Crystal; Space group; System; Theory; Remark; Result; experimental value
anti-Ruddlesden–Popper Ca₄As₂O; I4/mmm; -; PBE0; -; "theoretical maximum gap around the Fermi energy 2.646 eV; theoretical E_LUMO − E_HOMO 2.646 eV"; -
hafnium zirconium nitride Hf₆ZrN₇; C2/m; C_N (site 2 of 4), C doping level: 14.3%; PBE; -; DOS near EF (about ±0.4 eV) 0.281 states/eV per atom; -
InGaS2; R3m; sheet, 2 layers; PBE+D3(BJ); doubtful; ionisation energy 5.7 eV; -
Pt-Ni-Cu-Al compound PtNiCu₂Al₄; Pmm2; -; revPBE; -; cell volume per atom 14 A^3/atom; -
Cd₂Zn₂Se₃Te; Cm; (010) facet, t_film = 8.4 Å; PBE+D3; -; conduction band minimum below the vacuum level 3.9 eV; -
Rb2SnF6; P-3m1; (10-10) surface, 10.7 Å film; HSE06@PBE; -; theoretical energy band gap 7.6 eV; -
Ta-Co compound TaCo₂; Fd3̄m; Au_Co, 1 of 16 replaced; PBE; doubtful; cell spin magnetic moment 3.72 Bohr magnetons; -
GeSi₂N₄; P2₁/m; (010) facet, t_film = 6.0 Å; PBE; -; conduction band minimum below the vacuum level 4.6 eV; -
BiSbSe3; R3m; sheet, 2 layers; PBEsol+D3; -; cleavage energy 0.6 J/m^2; -
K2Pb3P; R-3m; -; PBE; -; cell volume per atom 32 A^3/atom; -
MoSSe; P63mc; sheet, 1 layer; PBE+D3(BJ); -; "mean nearest-neighbor separation 2.447 Å; thickness d from the bottommost to the topmost atom 3.245 Å; unit-cell edge length a 3.215 Å"; -
HgMg₃S₃Se; P3m1; (112̄0) facet, t_film = 6.2 Å; WC; doubtful: it includes the strain energy of another functional's geometry; specific surface energy 0.6 J/m^2; -
chalcopyrite CuInSe₂; I4̄2d; (110) facet, t_film = 4.1 Å; HSEsol; -; conduction band minimum below the vacuum level 3.8 eV; CuInSe2 (chalcopyrite, I-42d): electron affinity = 4.58 eV (300 K)
cubic TaC; -; neutral Hᵢ, supercell size: 32 atoms; PBE; -; DOS near EF (about ±0.4 eV) 0.299 states/eV per atom; -
Ta₃NbAs₃P; C2; Ti_Nb, 1 of 4 replaced; PET-OMAD-S+D3(BJ) (machine-learned potential); -; energy of substitution -0.5 eV; -
Au-In compound AuIn₄; Ccce; (001) facet, t_film = 12.8 Å; PBE+D3(BJ); -; DOS near EF (about ±0.2 eV) 0.453 states/eV per atom; -